Computed values

With HSE06, we obtain for tetragonal Be₂GeSiN₄ [I4̄] a lattice thermal conductivity along a at 300 K by the Boltzmann equation in HSE06 of 92.21 W/(m K), a lattice thermal conductivity along b at 300 K by the Boltzmann equation in HSE06 of 92.21 W/(m K), a lattice thermal conductivity along c at 300 K by the Boltzmann equation in HSE06 of 112.39 W/(m K), a free path beyond which half of the heat is carried at 300 K by the Boltzmann equation in HSE06 of 257.5 nm, a mean lattice thermal conductivity with one isotope of each element at 300 K by the Boltzmann equation in HSE06 of 115.45 W/(m K) and a share of the heat-carrying phonons' scattering that is by four-phonon collisions at 300 K by the Boltzmann equation in HSE06 of 1.0 %.
With HSE06, we obtain for Ba3MoN3 [P63/m] (remark: without scattering by electrons; metallic, and in good metals electrons carry most of the heat; the lattice part leaves out scattering by electrons, so may be too high) a lattice thermal conductivity along a at 300 K by the Boltzmann equation in HSE06 of 1.46 W/(m K), a lattice thermal conductivity along b at 300 K by the Boltzmann equation in HSE06 of 1.46 W/(m K), a lattice thermal conductivity along c at 300 K by the Boltzmann equation in HSE06 of 3.29 W/(m K), a mean lattice thermal conductivity with one isotope of each element at 300 K by the Boltzmann equation in HSE06 of 2.08 W/(m K) and a lattice thermal conductivity in its best direction at 300 K by the Boltzmann equation in HSE06 of 3.29 W/(m K).